* amorphous-phase Ga₂O₃, Ga atom (bonded to 5 O; 4.00 Å from the defect) at interstitial H (charge -1; as H on metal; nearest metals Ga at 1.6 Å, Ga at 2.5 Å, Ga at 2.6 Å, Ga at 2.8 Å and Ga at 3.7 Å): r2SCAN (remark: not checked against measurements; a learned potential made the glass; usually not the lowest form at this charge; includes a lasting rearrangement of the glass; without the cell's charged background, about 0.2 eV higher per unit of positive charge; with the core hole its sign may differ) initial-state gallium 1s core-electron binding energy minus its mean value in the film without defects -0.20 eV, ΔEB(Ga 1s, initial state) with respect to the same site in the defect-free cell -0.03 eV
* MgCp2 adsorbed on a free sheet of graphene, coverage 0.77 per nm², intact: rev-vdW-DF2//r2SCAN+rVV10 (remark: not checked against measurements) ΔE_ads (negative means binding) -0.44 eV
* NiAl [Pm-3m], Ga migration by the vacancy mechanism, on Ni's site, paired with a vacancy of Ni: optB86b-vdW on r2SCAN geometries (remark: not checked against measurements; an upper bound; activation energies built on it missed their lab check) 3D migration barrier 2.57 eV, highest transition-state energy among the impurity hops, referenced to the ground-state impurity–vacancy complex 1.04 eV
* second transition state in the aqueous cleavage of the Si-Si bond of Si(OH)3-SiH3 (a cluster model of silicon) by HF with HCl, 3 further explicit waters, etchant at 1 mol/L, its parts already together, associative path; at this point: Si-Si breaks and 2 H transfers: B3LYP-D4/C-PCM distance between the central Si and the leaving Si 3.356 Å, imag. freq. (abs. value) 90 cm⁻¹
* Zr2SnC MAX phase [P63/mmc], r2SCAN structure: r2SCAN + spin-orbit coupling + Boltzmann transport with a constant mean free path (remark: the same calculation in r2SCAN missed its lab check; a component's sign depends on the scattering that is assumed) ordinary Hall coefficient R0 at 295 K in a weak field parallel to a (negative for electron-like carriers) -2.29 ×10⁻¹⁰ m³/C, normal Hall coefficient at 295 K in a weak magnetic field parallel to c (negative for n-type conduction) -1.50 ×10⁻¹⁰ m³/C, orientation-averaged normal Hall coefficient at 295 K (low field, negative for n-type conduction) -2.03 ×10⁻¹⁰ m³/C
* In–Sb bond cleavage in In(OH)₂(H₂O)-SbH₂ (a cluster model of InSb) by OH⁻ in aqueous solution, 3 further explicit waters, etchant at 1 mol/L, hydrolysis: ωB97M-V/SMD//B3LYP-D4 (remark: this method missed its lab check; includes the metal's uptake of water; the metal may hold too few waters) Gibbs free energy of the reactant complex relative to the separated reactants at 25 °C -33.8 kJ mol⁻¹, Gibbs energy of the intermediate relative to the separated reactants (with the bond broken and no new group other than water on the metal, 25 °C) 57.6 kJ/mol, ΔG‡(TS2, H transfer) measured from the separated reactants at 25 °C 90.3 kJ mol⁻¹, ΔGPC relative to isolated reactants (T = 25 °C) 20.7 kJ mol⁻¹
* SiI₄ adsorbed on NiSi(111) exposing both Ni and Si atoms: optB88-vdW//rev-vdW-DF2 (remark: the same calculation in rev-vdW-DF2 missed its lab check on binding energies; some starts fell apart, so it may be short-lived) harmonic Gibbs free energy of adsorption at 10 Pa and 200 °C 0.42 eV, harmonic Gibbs free energy of adsorption at 10 Pa and 300 °C 0.68 eV, harmonic Gibbs free energy of adsorption at 10 Pa and 400 °C 0.94 eV
* wurtzite AlN with Ti on 4.17% of the cation sites and C on 4.17% of the anion sites, stress-free, one quasi-random Al46Ti2C2N46 cell, single domain: HSE06 (remark: not checked against measurements) piezoelectric stress coefficient e33 1.58 C/m2, piezoelectric stress coefficient e31 -0.58 C/m2, piezoelectric stress coefficient e15 -0.28 C/m2, clamped-film piezoelectric coefficient e31,f -1.07 C/m2
* isolated neutral Kr–Ta atom pair, lowest electronic state found, relative to the separate atoms: scalar-relativistic MP2 (remark: not checked against measurements) interaction energy at a separation of 0.6 Å 1623.8 eV, interaction energy at a separation of 0.7 Å 910.0 eV, interaction energy at a separation of 0.8 Å 545.3 eV, interaction energy at a separation of 0.9 Å 340.2 eV, interaction energy at a separation of 1 Å 217.4 eV
* LuNiAl₄ [Cmcm], r2SCAN structure, axes a < c < b: PBEsol + Boltzmann transport with a constant mean free path (remark: not checked against measurements) three-axis average of the transverse orbital MR at a field-mean free path product of 100 T nm 2.7 %, three-axis average of the transverse orbital MR at a field-mean free path product of 1000 T nm 55 %, longitudinal orbital MR ratio [ρ(B) − ρ(0)]/ρ(0) at Bℓ = 100 T nm, three-axis mean 1.8 %, longitudinal orbital MR ratio [ρ(B) − ρ(0)]/ρ(0) at Bℓ = 1000 T nm, three-axis mean 28 %
* the aqueous cleavage of the Si-N bond of Si(OSiH3)(NH2)2-NHSiH3 (a cluster model of silicon oxynitride) by F⁻, 3 further explicit waters, etchant at 1 mol/L, associative path: PBE0-D3(BJ)/SMD//B3LYP-D4 (remark: this method missed its lab check; the change with temperature is unreliable; ωB97M-V's Si-N barriers are far below those from measured etch rates) log10 of the pseudo-first-order Eyring rate constant per bond in s⁻¹ at 80 °C and 1 mol/L etchant -0.4
* monoclinic hafnium(IV) oxide, interstitial Fe (Feᵢ): r2SCAN with HSE06 band edges (remark: a lower state may be missing; a charge may not be stable) lowest thermodynamically stable charge state -2 e
* wz-GaN:Sc (41.7 at.% of cations) with Sc in unbroken [0001] columns, stress-free, Ga28Sc20N48 cell, lowest unconstrained path found for polarization reversal in 48 formula units: r2SCAN+rVV10 (remark: not checked against measurements) ferroelectric switching barrier 82.4 meV per formula unit
* initially bare Ge(100), with buckled dimers (p(2×2)), after adsorbing 3.1 O per nm², 1.28 nm² cell: r2SCAN+rVV10 (remark: a rebuilt layer, which a real surface needn't reach) avg. Bader charge of added O (bonded to 3 Ge, ≥1 of them > 0.6 Å above it) -1.30 e, mean bond length d_O–Ge of an added O atom bound to 3 Ge with at least one of them over 0.6 Å higher than itself 1.952 Å
* perovskite BaTiO3 with 6 Hf for Ti in 8 formula units, one quasi-random cell, stress-free, space group P4mm, pseudocubic axes a ≤ b ≤ c: PBEsol on r2SCAN+rVV10 geometries (remark: this method missed its lab check) high-frequency dielectric constant along a 5.04, high-frequency dielectric constant along b 5.04, high-frequency dielectric constant along c 4.87
* one He atom on free-standing monolayer h-BN with a six-atom hole (one ring) whose 6 rim atoms each carry one H, in its physisorption well: HSE06-D3(BJ) on r2SCAN+rVV10 geometries theoretical band gap at Γ for a periodic sheet of 72 atoms 5.67 eV
* the aqueous cleavage of the Si-C bond of Si(OH)3-C2H5 (a cluster model of a low-k film, as made or after a plasma) by F⁻, 3 further explicit waters, etchant at 1 mol/L, associative path: ωB97M-V/C-PCM//B3LYP-D4 (remark: this method missed its lab check; the change with temperature is unreliable) log10 of the pseudo-first-order Eyring rate constant per bond in s⁻¹ at 80 °C and 1 mol/L etchant -13.5
* phosphosilicate glass (PSG) with P:Si = 1:8 (Si₃₂P₄O₇₄ model), reaction Si-O + H2 → Si-H + H-O of one molecule with one Si-O bond, at one 1.63 Å bond picked for a low transition state, with the attacked Si bonded to 4 O, and the leaving O to 2 Si at an angle of 127° to the bond: rev-vdW-DF2 on r2SCAN+rVV10 geometries (remark: not checked against measurements; the glass is a bond-switching model) encounter complex energy relative to the infinitely separated molecule and glass -0.11 eV
* wurtzite Al₀.₆₇Sc₀.₃₃N alloyed with B at 16.7% of the cation sites, (0001) film at -1% biaxial strain, one quasi-random Al24Sc16B8N48 cell: r2SCAN+rVV10 (remark: this method missed its lab check) squared thickness-mode coupling factor k_t² 12.5 %
* adsorbed N₂ on Ru(101̄1): optB88-vdW//rev-vdW-DF2 (remark: the same calculation in rev-vdW-DF2 missed its lab check) binding energy to the surface (negative if bound) -0.83 eV, formation energy referenced to gas-phase NH₃ and H₂ 0.72 eV
* a single Ru adatom on bare TiN(111), ending in Ti: transition-state theory on RPBE with rev-vdW-DF2's prefactor (remark: the same calculation in r2SCAN+rVV10 missed its lab check on barriers; the program warned about an electronic state; the slab's magnetism may be an artefact) per-path rate constant for hopping in the lowest-barrier direction at 25 °C 1.5e+08 s⁻¹, per-path rate constant for hopping in the lowest-barrier direction at 100 °C 1e+09 s⁻¹, per-path rate constant for hopping in the lowest-barrier direction at 250 °C 8.7e+09 s⁻¹, per-path rate constant for hopping in the lowest-barrier direction at 400 °C 2.9e+10 s⁻¹
* [Pt(H₂O)₄]²⁺(aq) + NH₃(aq) ⇌ [Pt(NH₃)(H₂O)₃]²⁺(aq) + H₂O: r2SCAN-D4/SMD//B3LYP-D4 with 12 explicit outer waters (remark: the same calculation in ωB97M-V/SMD missed its lab check; the method's mean absolute error on like measurements is 1.9 log units) log K for binding at 25 °C 13.2
* gas-phase reaction [InEtCl2]2 → 2 InEtCl2: a collision-limit estimate on ωB97M-V//PBE0-D3(BJ) (remark: not checked against measurements) log₁₀ of the upper-bound high-pressure-limit rate coefficient in s⁻¹ at 200 °C 4.6, log₁₀ of the upper-bound high-pressure-limit rate coefficient in s⁻¹ at 300 °C 7.3, log₁₀ of the upper-bound high-pressure-limit rate coefficient in s⁻¹ at 400 °C 9.2
* peroxy linkage formed by self-trapped holes (charge state +2) in an amorphous oxide of In and Zn in the atomic ratio 1:2, mean over sites at the top of the valence band: HISS (remark: a learned potential made the glass; not checked against measurements, and a related check on crystals missed) (2+/0) thermodynamic transition level below the conduction band edge 1.87 eV, (2+/0) thermodynamic transition level above the valence band edge 1.07 eV
* Fd-3m Si with [B_Si] = 1.5×10²¹ cm⁻³ (3.12% of lattice sites), periodic array of neutral dopants, at the undoped r2SCAN lattice, no spin-orbit coupling: HSE06 on r2SCAN geometries (remark: not checked against measurements) relative band velocity at EF (doped/undoped, with the dopant-array band-folding correction) 1, spectral weight retained by the unfolded band at EF 99 %, relative B weight in the band's Fermi-surface states 4.0 %, fraction of the band on the replaced host atom prior to doping, at the Fermi surface 3.1 %
* molecular O₂ at an interstitial site in a-InGaZnO₄ with a reduced density of 5.24 g/cm³: HISS (remark: a learned potential made the glass; not checked against measurements, and a related check on crystals missed) standard deviation over sites beside voids of the effective correlation energy U 0.50 eV
* otherwise H-passivated Si(110) surface, reaction Cl* + H* → HCl(g) (recombinative desorption) at two bonded surface atoms (Si-Cl and Si-H), 1.25 nm² cell: RPBE//r2SCAN+rVV10 (remark: r2SCAN+rVV10 missed its lab check on barriers) activation energy 2.55 eV, reverse activation energy from the adsorbed products 0.02 eV, overall reaction barrier, maximum energy rise from any state to a subsequent state, including product desorption 2.55 eV
* H-terminated GaN(0001) apart from the reaction site, reaction CH3* + H* → CH4(g) (recombinative desorption) at two neighbouring top atoms (B-CH3 and Ga-H), H on three top atoms in four, 1.05 nm² cell: rev-vdW-DF2//r2SCAN+rVV10 (remark: not checked against measurements) energy change of reaction, final state = separated products 1.11 eV, ΔEr to the adsorbed product state, prior to desorption 0.91 eV, product desorption energy 0.20 eV
* reaction chain-C6* → CCCC* + C2* on Si-terminated IrSi(011) (axes b < a < c), chain-C6: a chain of bare carbon atoms: r2SCAN+rVV10//rev-vdW-DF2 (remark: the same calculation in rev-vdW-DF2 missed its lab check) reaction barrier measured from the adsorbed reactant 1.71 eV
* gas-phase protolysis CoCp2 + N2H4 → Co(NH2NH)Cp + CpH: transition-state theory with Eckart tunneling on PW6B95-D3(BJ)//ωB97X-D3(BJ) (remark: the same calculation in ωB97M-V missed its lab check on rates) log10(k∞/cm³ molecule⁻¹ s⁻¹) at 100 °C -32.5, log10(k∞/cm³ molecule⁻¹ s⁻¹) at 200 °C -28.6, log10(k∞/cm³ molecule⁻¹ s⁻¹) at 300 °C -26.0, log10(k∞/cm³ molecule⁻¹ s⁻¹) at 400 °C -24.1
* isolated neutral As–Bi atom pair, lowest electronic state found, head-on collision, by centre-of-mass energy: scalar-relativistic PBE0 (remark: not checked against measurements) r_min(E = 300 eV) 0.950 Å, r_min(E = 1000 eV) 0.704 Å, r_min(E = 3000 eV) 0.514 Å
* third transition state in the aqueous cleavage of the Si-N bond of Si(OH)3-NHBH2 (a cluster model of SiBN) by HF with H3O⁺, 3 further explicit waters, etchant at 1 mol/L, its parts already together, associative path; at this point: H transfer: B3LYP-D4/C-PCM Si–N distance to the leaving group 1.922 Å, imag. freq. (abs. value) 504 cm⁻¹